DFT results

isolated He⁰–Fe⁰ atom pair, zero of energy at infinitely separated atoms, lowest electronic state obtained / scalar-relativistic Hartree-Fock (remark: not checked against measurements) / pair potential V(r) at r = 1.2 Å: 6.193 eV / pair potential V(r) at r = 1.3 Å: 4.373 eV / pair potential V(r) at r = 1.4 Å: 3.201 eV / pair potential V(r) at r = 1.5 Å: 2.429 eV / pair potential V(r) at r = 1.6 Å: 1.901 eV / pair potential V(r) at r = 1.8 Å: 1.240 eV
isolated Ca⁰–Kr⁰ atom pair, zero of energy at infinitely separated atoms, lowest electronic state obtained / scalar-relativistic ωB97M-V (remark: not checked against measurements) / pair potential V(r) at r = 0.6 Å: 749.5 eV / pair potential V(r) at r = 0.7 Å: 470.6 eV / pair potential V(r) at r = 0.8 Å: 310.4 eV / pair potential V(r) at r = 0.9 Å: 208.0 eV / pair potential V(r) at r = 1 Å: 140.4 eV / pair potential V(r) at r = 1.1 Å: 96.91 eV
isolated O⁰–Au⁰ atom pair, zero of energy at infinitely separated atoms, lowest electronic state obtained / scalar-relativistic r2SCAN (remark: not checked against measurements) / pair potential V(r) at r = 1.8 Å: -2.588 eV
an isolated pair of neutral Be and Ti atoms, lowest electronic state found, relative to the separate atoms / scalar-relativistic MP2 (remark: not checked against measurements) / pair potential V(r) at r = 1.3 Å: 5.591 eV / pair potential V(r) at r = 1.4 Å: 3.984 eV / pair potential V(r) at r = 1.5 Å: 2.847 eV / pair potential V(r) at r = 1.6 Å: 2.005 eV / pair potential V(r) at r = 1.8 Å: 1.014 eV / pair potential V(r) at r = 2 Å: 0.491 eV
isolated Mn⁰–Re⁰ atom pair, zero of energy at infinitely separated atoms, lowest electronic state obtained / scalar-relativistic Hartree-Fock (remark: not checked against measurements) / pair potential V(r) at r = 0.7 Å: 694.0 eV / pair potential V(r) at r = 0.8 Å: 388.8 eV / pair potential V(r) at r = 0.9 Å: 225.9 eV
isolated Be⁰–Ca⁰ atom pair, zero of energy at infinitely separated atoms, lowest electronic state obtained / scalar-relativistic r2SCAN (remark: not checked against measurements) / pair potential V(r) at r = 0.07 Å: 10272.5 eV / pair potential V(r) at r = 0.1 Å: 6094.1 eV / pair potential V(r) at r = 0.125 Å: 4300.9 eV / pair potential V(r) at r = 0.15 Å: 3198.0 eV / pair potential V(r) at r = 0.2 Å: 1946.9 eV / pair potential V(r) at r = 0.25 Å: 1266.1 eV
an isolated pair of neutral Ba and Re atoms, lowest electronic state found, relative to the separate atoms / scalar-relativistic r2SCAN (remark: not checked against measurements; lacks spin-orbit coupling, which matters here) / pair potential V(r) at r = 2 Å: 1.229 eV / pair potential V(r) at r = 2.2 Å: -0.907 eV / pair potential V(r) at r = 2.4 Å: -1.589 eV
isolated He⁰–F⁰ atom pair, zero of energy at infinitely separated atoms, lowest electronic state obtained / scalar-relativistic LDA (remark: not checked against measurements) / pair potential V(r) at r = 0.6 Å: 23.49 eV / pair potential V(r) at r = 0.7 Å: 14.68 eV / pair potential V(r) at r = 0.8 Å: 9.782 eV / pair potential V(r) at r = 0.9 Å: 6.367 eV / pair potential V(r) at r = 1 Å: 3.943 eV / pair potential V(r) at r = 1.1 Å: 2.331 eV
isolated He⁰–Ca⁰ atom pair, zero of energy at infinitely separated atoms, lowest electronic state obtained / scalar-relativistic r2SCAN (remark: not checked against measurements) / pair potential V(r) at r = 0.6 Å: 81.58 eV / pair potential V(r) at r = 0.7 Å: 53.27 eV / pair potential V(r) at r = 0.8 Å: 36.65 eV / pair potential V(r) at r = 0.9 Å: 25.76 eV / pair potential V(r) at r = 1 Å: 18.11 eV / pair potential V(r) at r = 1.1 Å: 12.63 eV
isolated Li⁰–Mg⁰ atom pair, zero of energy at infinitely separated atoms, lowest electronic state obtained / scalar-relativistic MP2 (remark: not checked against measurements) / pair potential V(r) at r = 0.6 Å: 86.05 eV / pair potential V(r) at r = 0.7 Å: 52.90 eV / pair potential V(r) at r = 0.8 Å: 33.83 eV / pair potential V(r) at r = 0.9 Å: 22.70 eV / pair potential V(r) at r = 1 Å: 16.03 eV / pair potential V(r) at r = 1.1 Å: 11.88 eV
isolated K⁰–Ca⁰ atom pair, zero of energy at infinitely separated atoms, lowest electronic state obtained / scalar-relativistic Hartree-Fock (remark: not checked against measurements) / pair potential V(r) at r = 1.8 Å: 9.770 eV / pair potential V(r) at r = 2 Å: 6.148 eV / pair potential V(r) at r = 2.2 Å: 4.038 eV / pair potential V(r) at r = 2.4 Å: 2.817 eV / pair potential V(r) at r = 2.6 Å: 2.038 eV / pair potential V(r) at r = 2.8 Å: 1.498 eV
isolated Se⁰–Nb⁰ atom pair, zero of energy at infinitely separated atoms, lowest electronic state obtained / scalar-relativistic Hartree-Fock (remark: not checked against measurements) / pair potential V(r) at r = 1.3 Å: 50.83 eV / pair potential V(r) at r = 1.4 Å: 33.29 eV / pair potential V(r) at r = 1.5 Å: 21.16 eV / pair potential V(r) at r = 1.6 Å: 12.93 eV / pair potential V(r) at r = 1.8 Å: 3.583 eV / pair potential V(r) at r = 2 Å: -0.418 eV
isolated Li⁰–Co⁰ atom pair, zero of energy at infinitely separated atoms, lowest electronic state obtained / scalar-relativistic Hartree-Fock (remark: not checked against measurements) / pair potential V(r) at r = 0.7 Å: 65.64 eV / pair potential V(r) at r = 0.8 Å: 40.26 eV / pair potential V(r) at r = 0.9 Å: 25.44 eV / pair potential V(r) at r = 1 Å: 16.79 eV / pair potential V(r) at r = 1.1 Å: 11.72 eV / pair potential V(r) at r = 1.2 Å: 8.670 eV
isolated Al⁰–V⁰ atom pair, zero of energy at infinitely separated atoms, lowest electronic state obtained / scalar-relativistic MP2 (remark: not checked against measurements) / pair potential V(r) at r = 1 Å: 67.23 eV / pair potential V(r) at r = 1.1 Å: 41.41 eV / pair potential V(r) at r = 1.2 Å: 26.19 eV / pair potential V(r) at r = 1.3 Å: 16.94 eV / pair potential V(r) at r = 1.4 Å: 10.66 eV / pair potential V(r) at r = 1.5 Å: 7.543 eV
isolated K⁰–Pt⁰ atom pair, zero of energy at infinitely separated atoms, lowest electronic state obtained / scalar-relativistic MP2 (remark: not checked against measurements; lacks spin-orbit coupling, which matters here) / pair potential V(r) at r = 1.6 Å: 6.701 eV / pair potential V(r) at r = 1.8 Å: 0.950 eV / pair potential V(r) at r = 2 Å: -1.209 eV / pair potential V(r) at r = 2.2 Å: -1.741 eV
isolated Ni⁰–Bi⁰ atom pair, zero of energy at infinitely separated atoms, lowest electronic state obtained / scalar-relativistic PBE0 (remark: not checked against measurements; lacks spin-orbit coupling, which matters here) / pair potential V(r) at r = 1.6 Å: 11.81 eV / pair potential V(r) at r = 1.8 Å: 3.537 eV / pair potential V(r) at r = 2 Å: -0.058 eV / pair potential V(r) at r = 2.2 Å: -1.476 eV